crystal  symmetry  case  functional  theoretical energy gap [eV]
CeRu2As2  I4/mmm  +1% biaxial strain in the (001) plane  PBEsol  0.00